With DFT-PBEsol, we obtain for HfTi2GeC4 [P3m1] an elastic constant C33 of 192.3 GPa, an elastic constant C44 of 51.56 GPa, a Poisson's ratio (Hill average) of 0.348, a longitudinal speed of sound in a polycrystal of 6.180 km/s, a transverse speed of sound in a polycrystal of 2.981 km/s and an elastic Debye temperature of 422.0 K.
With DFT-PBEsol, we obtain for LuSc2InN4 [I4/mmm] an elastic constant C33 of 351.4 GPa, an elastic constant C44 of 139.6 GPa, a Poisson's ratio (Hill average) of 0.223, a longitudinal speed of sound in a polycrystal of 7.049 km/s, a transverse speed of sound in a polycrystal of 4.207 km/s and an elastic Debye temperature of 604.2 K.
Calculations on YNiGa2Al4 [P4/mmm] with DFT-PBEsol yield an elastic constant C33 of 153.5 GPa, an elastic constant C44 of 70.64 GPa, a Poisson's ratio (Hill average) of 0.244, a longitudinal speed of sound in a polycrystal of 6.132 km/s, a transverse speed of sound in a polycrystal of 3.569 km/s and an elastic Debye temperature of 458.7 K.
Calculations on Ag$_{2}$Sc$_{3}$ [No. 164] with DFT-PBEsol yield an elastic constant C33 of 128.6 GPa, an elastic constant C44 of 30.71 GPa, a Drude plasma energy (mean over directions) of 2.926 eV, a Drude plasma energy (in the basal plane) of 2.896 eV, a Drude plasma energy (along c) of 2.987 eV and a resistivity times mean free path, ρλ (mean over directions) of 14.58 10⁻¹⁶ Ω m².
With DFT-PBEsol, we obtain for V$_{3}$Ti$_{3}$C$_{2}$N$_{4}$ [No. 156] an elastic constant C33 of 564.2 GPa, an elastic constant C44 of 215.7 GPa, a Poisson's ratio (Hill average) of 0.228, a longitudinal speed of sound in a polycrystal of 10.06 km/s, a transverse speed of sound in a polycrystal of 5.970 km/s and an elastic Debye temperature of 946.1 K.
Calculations on Na$_{2}$RbCsS$_{2}$ [No. 99] with SOGGA11 yield an elastic constant C33 of 9.24 GPa, an elastic constant C44 of 2.80 GPa, a Poisson's ratio (Hill average) of 0.285, a longitudinal speed of sound in a polycrystal of 2.526 km/s, a transverse speed of sound in a polycrystal of 1.385 km/s and an elastic Debye temperature of 139.8 K.
With DFT-PBEsol, we obtain for Ba2Sc2P2C [I4/mmm] an elastic constant C33 of 57.51 GPa, an elastic constant C44 of 16.93 GPa, a Poisson's ratio (Hill average) of 0.211, a longitudinal speed of sound in a polycrystal of 4.593 km/s, a transverse speed of sound in a polycrystal of 2.778 km/s and an elastic Debye temperature of 321.4 K.
Calculations on RhZrHf$_{4}$ [No. 123] with DFT-PBEsol yield an elastic constant C33 of 142.9 GPa, an elastic constant C44 of 67.93 GPa, a Drude plasma energy (mean over directions) of 4.215 eV, a Drude plasma energy (in the basal plane) of 4.688 eV, a Drude plasma energy (along c) of 3.056 eV and a resistivity times mean free path, ρλ (mean over directions) of 10.86 10⁻¹⁶ Ω m².
With DFT-PBEsol, we obtain for Ag5In [R32] an elastic constant C33 of 172.8 GPa, an elastic constant C44 of 24.15 GPa, a Drude plasma energy (mean over directions) of 7.402 eV, a Drude plasma energy (in the basal plane) of 7.155 eV, a Drude plasma energy (along c) of 7.871 eV and a resistivity times mean free path, ρλ (mean over directions) of 10.98 10⁻¹⁶ Ω m².
With DFT-PBEsol, we obtain for Sc$_{4}$S [No. 166] an elastic constant C33 of 131.6 GPa, an elastic constant C44 of 23.93 GPa, a Poisson's ratio (Hill average) of 0.295, a longitudinal speed of sound in a polycrystal of 5.725 km/s, a transverse speed of sound in a polycrystal of 3.086 km/s and an elastic Debye temperature of 366.9 K.
With DFT-PBEsol, we obtain for Ca2AuP [R3m] an elastic constant C33 of 60.44 GPa, an elastic constant C44 of 20.30 GPa, a Poisson's ratio (Hill average) of 0.304, a longitudinal speed of sound in a polycrystal of 3.699 km/s, a transverse speed of sound in a polycrystal of 1.963 km/s and an elastic Debye temperature of 220.7 K.
Calculations on Al$_{5}$PtTi [No. 123] with DFT-PBEsol yield an elastic constant C33 of 186.4 GPa, an elastic constant C44 of 58.88 GPa, a Poisson's ratio (Hill average) of 0.299, a longitudinal speed of sound in a polycrystal of 5.959 km/s, a transverse speed of sound in a polycrystal of 3.191 km/s and an elastic Debye temperature of 419.0 K.
Calculations on In$_{5}$PAs$_{2}$Sb$_{2}$ [No. 160] with DFT-PBEsol yield an elastic constant C33 of 95.68 GPa, an elastic constant C44 of 21.08 GPa, a Poisson's ratio (Hill average) of 0.300, a Vickers hardness (empirical estimate) of 3.544 GPa, a longitudinal speed of sound in a polycrystal of 3.862 km/s and a transverse speed of sound in a polycrystal of 2.065 km/s.
Calculations on LaFeIrSi2 [I-4m2] with DFT-HSE06 yield an elastic constant C33 of 181.0 GPa, an elastic constant C44 of 106.6 GPa, a Poisson's ratio (Hill average) of 0.205, a longitudinal speed of sound in a polycrystal of 5.590 km/s, a transverse speed of sound in a polycrystal of 3.404 km/s and an elastic Debye temperature of 436.5 K.
With DFT-HSE06, we obtain for Sn$_{2}$PtSrSi [No. 107] an elastic constant C33 of 131.9 GPa, an elastic constant C44 of 43.30 GPa, a Poisson's ratio (Hill average) of 0.284, a longitudinal speed of sound in a polycrystal of 4.117 km/s, a transverse speed of sound in a polycrystal of 2.261 km/s and an elastic Debye temperature of 262.9 K.
With optB88-vdW, we obtain for Al4NP3 [R3m] an elastic constant C33 of 213.6 GPa, an elastic constant C44 of 45.34 GPa, a Poisson's ratio (Hill average) of 0.283, a Vickers hardness (empirical estimate) of 7.194 GPa, a longitudinal speed of sound in a polycrystal of 7.990 km/s and a transverse speed of sound in a polycrystal of 4.398 km/s.